First-principles data

[r2SCAN, from the optical spectrum] BiMg3Pd4 in R-3m: plasma energy of the free electrons = 5.00 eV